Simulation summary

strontium iron niobate (C2/m), uniaxial strain ε = +1.2% along [010]
functional: PBEsol
remark: not the ground state
V/N: 12 Å³ per atom

Ga<sub>2</sub>As<sub>2</sub>Se<sub>3</sub>Te<sub>3</sub> (P2/m), keeping the Ga<sub>2</sub>Sb<sub>2</sub>Se<sub>3</sub>Te<sub>3</sub> lattice
functional: r2SCAN+D3(BJ)
average nearest-neighbor distance: 2.673 Å
average As-site bond length (6 nearest neighbors): 2.802 Å